Computed values

r2SCAN gives V solute at the (11-21)[1-100] symmetrical tilt grain boundary in hcp Ru (site of lowest segregation energy, one solute atom per 0.84 nm²) a nearest Ru neighbor distance of the V solute of 2.50 Å, a Bader charge of the V solute of 1.17 e, a Hirshfeld magnetic moment of the V solute of 0.00 μB and a Voronoi volume of the V solute of 13.5 Å3.